Computed values

Task: estimate the r2SCAN+rVV10 result for Al on Mo's site in 2H-MoS2 [P63/mmc] (remark: this charge state isn't settled).
Answer: nearest-neighbour Al–S distance, charge state 0 2.39 Å and Al displacement from the ideal lattice site, charge state 0 0.02 Å